DFT results

Crystal; Space group; Theory; Result; observed
YRhH6; R-3m; r²SCAN; "ρ 5.008 g/cm³; average nearest-neighbour interatomic distance 1.731 Å; lattice parameter a 4.421 Å; unit-cell parameter c 11.62 Å; avg. NN distance at the Y site (12 neighbors) 2.435 Å"; -
LaOPZn; R-3m, no. 166; r²SCAN; "ρ 5.643 g/cm³; average nearest-neighbour interatomic distance 2.420 Å; lattice parameter a 4.029 Å; unit-cell parameter c 31.55 Å; avg. NN distance at the La site (4 neighbors) 2.418 Å"; -
B2CaS6Si; P1, no. 1; r²SCAN; "ρ 2.554 g/cm³; average nearest-neighbour interatomic distance 2.049 Å; lattice parameter a 5.669 Å; lattice parameter b 5.742 Å; unit-cell parameter c 5.955 Å; avg. NN distance at the Ca site (21 neighbors) 3.577 Å"; -
CsPd2Rb3Te4; C2, no. 5; r²SCAN; "ρ 5.059 g/cm³; average nearest-neighbour interatomic distance 3.089 Å; lattice parameter a 9.201 Å; lattice parameter b 10.89 Å; unit-cell parameter c 8.128 Å; β (conventional cell) 116.3 deg"; -
In2N; P6_3mc, no. 186; r²SCAN; "ρ 7.815 g/cm³; average nearest-neighbour interatomic distance 2.378 Å; lattice parameter a 3.396 Å; unit-cell parameter c 10.37 Å; avg. NN distance at the In site (3 neighbors) 2.382 Å"; -
MgAgBi; P63mc; PBEsol; "ρ 7.837 g/cm³; average nearest-neighbour interatomic distance 2.855 Å; lattice parameter a 4.621 Å; unit-cell parameter c 7.818 Å; avg. NN distance at the Mg site (14 neighbors) 3.431 Å"; -
BaZnAsI; R-3m; HSE06+D3; "ρ 5.129 g/cm³; average nearest-neighbour interatomic distance 2.942 Å; lattice parameter a 4.438 Å; unit-cell parameter c 46.07 Å; avg. NN distance at the Ba site (6 neighbors) 3.324 Å"; -
InSbSe2; Cm, no. 8; r²SCAN; "ρ 5.632 g/cm³; average nearest-neighbour interatomic distance 2.898 Å; lattice parameter a 7.090 Å; lattice parameter b 4.093 Å; unit-cell parameter c 8.360 Å; β (conventional cell) 106.4 deg"; -
BaHfPSb; Cm, no. 8; r²SCAN; "ρ 6.856 g/cm³; average nearest-neighbour interatomic distance 2.844 Å; lattice parameter a 7.285 Å; lattice parameter b 12.45 Å; unit-cell parameter c 7.856 Å; β (conventional cell) 107.2 deg"; -
Cd3HgS2Se2; P3m1, no. 156; r²SCAN; "ρ 5.787 g/cm³; average nearest-neighbour interatomic distance 2.589 Å; lattice parameter a 4.260 Å; unit-cell parameter c 13.88 Å; avg. NN distance at the Hg site (4 neighbors) 2.654 Å"; -
AlAuTe2; I-42d, no. 122; HSE06; "ρ 6.634 g/cm³; average nearest-neighbour interatomic distance 2.665 Å; lattice parameter a 6.262 Å; unit-cell parameter c 12.23 Å; avg. NN distance at the Au site (4 neighbors) 2.745 Å"; -
AlCHf2; R-3m, no. 166; r²SCAN; "ρ 9.949 g/cm³; average nearest-neighbour interatomic distance 2.446 Å; lattice parameter a 3.264 Å; unit-cell parameter c 21.49 Å; avg. NN distance at the Hf site (3 neighbors) 2.261 Å"; AlCHf2 (P63/mmc): density = 9.94 g/cm³ (theoretical density from lattice parameters)
PbSeTe2Zn2; Cm, no. 8; r²SCAN; "ρ 5.955 g/cm³; average nearest-neighbour interatomic distance 2.614 Å; lattice parameter a 14.70 Å; lattice parameter b 4.266 Å; unit-cell parameter c 6.345 Å; β (conventional cell) 109.6 deg"; -
Cd5SnS4Se2; P-3m1; r²SCAN; "ρ 6.126 g/cm³; average nearest-neighbour interatomic distance 2.778 Å; lattice parameter a 3.957 Å; unit-cell parameter c 19.33 Å; avg. NN distance at the Cd site (6 neighbors) 2.782 Å"; -
HfMo3V2; Cmmm, no. 65; PBEsol; "ρ 10.32 g/cm³; average nearest-neighbour interatomic distance 2.597 Å; lattice parameter a 4.517 Å; lattice parameter b 13.01 Å; unit-cell parameter c 3.111 Å; avg. NN distance at the Hf site (8 neighbors) 2.760 Å"; -
Ga2TeS; C2/m; HSE06+D3; "ρ 4.622 g/cm³; average nearest-neighbour interatomic distance 2.422 Å; lattice parameter a 16.94 Å; lattice parameter b 3.850 Å; unit-cell parameter c 6.604 Å; β (conventional cell) 93.67 deg"; -
AlCuPt2; P4mm, no. 99; r²SCAN; "ρ 14.07 g/cm³; average nearest-neighbour interatomic distance 2.549 Å; lattice parameter a 3.229 Å; unit-cell parameter c 5.441 Å; avg. NN distance at the Pt site (13 neighbors) 2.831 Å"; -
AsCu2PSr2; P-6m2, no. 187; r²SCAN; "ρ 5.252 g/cm³; average nearest-neighbour interatomic distance 2.675 Å; lattice parameter a 4.178 Å; unit-cell parameter c 8.538 Å; avg. NN distance at the Cu site (3 neighbors) 2.412 Å"; -
Mg2Cd5Se7; R3m; HSE06; "ρ 4.887 g/cm³; average nearest-neighbour interatomic distance 2.624 Å; lattice parameter a 4.309 Å; unit-cell parameter c 73.76 Å; avg. NN distance at the Se site (4 neighbors) 2.638 Å"; -
FrYS2; P63/mmc; r²SCAN; "ρ 5.219 g/cm³; average nearest-neighbour interatomic distance 2.974 Å; lattice parameter a 4.105 Å; unit-cell parameter c 16.40 Å; avg. NN distance at the Y site (6 neighbors) 2.782 Å"; -
B4In2N3P3; C222, no. 21; r²SCAN; "ρ 4.786 g/cm³; average nearest-neighbour interatomic distance 1.813 Å; lattice parameter a 4.544 Å; lattice parameter b 15.01 Å; unit-cell parameter c 4.150 Å; avg. NN distance at the In site (2 neighbors) 2.440 Å"; -
platinum diselenide (PtSe2); Pnnm, no. 58; r²SCAN; "ρ 9.302 g/cm³; average nearest-neighbour interatomic distance 2.528 Å; lattice parameter a 5.534 Å; lattice parameter b 5.904 Å; unit-cell parameter c 3.857 Å; avg. NN distance at the Pt site (6 neighbors) 2.541 Å"; PtSe2 (P-3m1): density = 9.53 g/cm³
Pb6SSe4Te; P3m1, no. 156; PBEsol; "ρ 8.285 g/cm³; average nearest-neighbour interatomic distance 3.042 Å; lattice parameter a 4.330 Å; unit-cell parameter c 21.22 Å; average Pb-site bond length (first coordination sphere) 3.051 Å"; -
MoO2S2Tl2; C2/c, no. 15; HSE06; "ρ 5.441 g/cm³; average nearest-neighbour interatomic distance 2.212 Å; lattice parameter a 11.09 Å; lattice parameter b 7.492 Å; unit-cell parameter c 10.21 Å; β (conventional cell) 120.2 deg"; -